Simulation summary

When the (010) facet of barium molybdate [C2/m, monoclinic] (2 O (out of MoO2) termination above Mo (out of MoO2) and Ba, from the bulk band edges) is calculated with r2SCAN meta-GGA, the ionization energy is 7.78 eV.
When the (100) facet of tristrontium silicate [P4/ncc, tetragonal] (Sr termination above O, from the bulk band edges) is calculated with r2SCAN meta-GGA, the ionization energy is 3.72 eV.
We ran r2SCAN meta-GGA on the (1-11) facet of triclinic silver dimolybdate (O termination above Ag, from the bulk band edges) and found that its ionization energy is 6.17 eV.
We ran r2SCAN meta-GGA on the (001) facet of AlMg2AgS4 [I-42m, tetragonal] (a half-occupied layer of Mg termination above 2 S, from the bulk band edges) and found that its ionization energy is 7.25 eV.